* (110)-oriented Pd2Mo surface (Cmcm), 8.3 Å thick layer: r2SCAN+rVV10 work function 4.2 eV
* (11-20)-oriented InAu2SbBi2 surface (R3m), 7.1 Å thick layer: PET-OMat-S (machine-learned potential) surface formation energy 0.3 J/m2
* Sc2Se (P-3m1), neutral selenium vacancy defect (v_Se), 27-atom simulation cell, Se-rich chemical potentials: r2SCAN E_form 4.3 eV
* Nb8Au (I4/mmm), (110) surface, 20.5 Å film: r2SCAN+SOC work function 4.5 eV
* MgCd3STe3 (P3m1), Se substituting for S, 1 in 4: HLE17 calculated largest eigenvalue gap in the neighborhood of the Fermi level 1.575 eV, calculated ε(lowest unoccupied) − ε(highest occupied) 1.575 eV
* Cu2CdGeTe4 (I-42m), Ti substituting for Cu, 1 in 8: HSE06 (remark: doubtful: the moment doesn't fit the electron count, so bands are partly filled on this k-mesh) calculated largest eigenvalue gap in the neighborhood of the Fermi level 0.618 eV, calculated ε(lowest unoccupied) − ε(highest occupied) 0.000 eV, total magnetic moment per cell 2.25 μ_B, maximum spin magnetic moment on a single atom 1.608 μ_B
* FeSi-type RuSi, molybdenum substituting for silicon (Mo_Si), 1 out of 16: r2SCAN cell parameter a 4.718 Å, ⟨d⟩ from the doped site to its 13 NNs 2.716 Å, relative change in mean atomic volume 0.817 %
* (010)-oriented HfFe2Si2 surface (Pbcm), 3.5 Å thick layer: PBEsol work function 4.4 eV
* (010)-oriented CuSr2 surface (C2/m), 8.6 Å thick layer: vdW-DF3-opt2 (remark: doubtful: it includes the strain energy of another functional's geometry) surface formation energy 0.6 J/m2
* (11-20)-oriented TiWSiC3 surface (P3m1), 7.9 Å thick layer: HSE06 electronic DOS in a window of about ±0.2 eV centered on the Fermi energy 0.250 states/eV per atom
* ordered CuGa0.5Al0.5O2 (Imm2), lead substituting for copper (Pb_Cu) (site 2 of 3), 1 out of 8: MACE-MPA-0 (machine-learned potential) ΔE_sub 1.4 eV
* SnGaNi (F-43m), neutral oxygen interstitial (O_i), cell size N_atoms = 24: HISS electronic DOS in a window of about ±0.4 eV centered on the Fermi energy 0.306 states/eV per atom
* (001)-oriented Ru6V5Mg surface (Immm), 6.3 Å thick layer: HSE06 work function 5.0 eV
* Na3Ba3PBi2 (P-62m): PBEsol mh* (harmonic average over directions) 0.185 mₑ, modulus of rigidity (Hill average) 18.42 GPa, modulus of elasticity (Hill average) 45.47 GPa, c11 48.41 GPa, c12 16.79 GPa
* Zn2Zr4ON (Amm2): MACE-MPA-0 (machine-learned potential) modulus of rigidity (Hill average) 72.83 GPa, modulus of elasticity (Hill average) 188.3 GPa, ω_max(Γ) of the simulation cell 493.1 1/cm, ΔE_mix vs. Cmcm Zr2ZnO and Cmcm Zr2ZnN -3.696 meV per atom, VRH Poisson's ratio 0.293, polycrystalline longitudinal sound velocity 5.993 km/s
* Ga4IrRu2Sr (R-3m), neutral antisite ruthenium on the strontium sublattice (Ru_Sr), 32-atom host supercell, chemical potentials taken from the elemental phases: LDA (remark: doubtful: it includes the strain energy of another functional's geometry) E_form 4.2 eV